Simulation summary

Li₄NF [#88], v(F)[0] defect, 24 atoms/cell / HSE06 / calculated gap between filled and empty levels 0.807 eV / net spin moment of the cell 1 μB / largest spin moment on one atom 0.038 μB
SiGe₁₅ [#156], Bi(Ge) defect (site 2 of 15), 6.67% Bi-doped / PBE / calculated gap between filled and empty levels 0.000 eV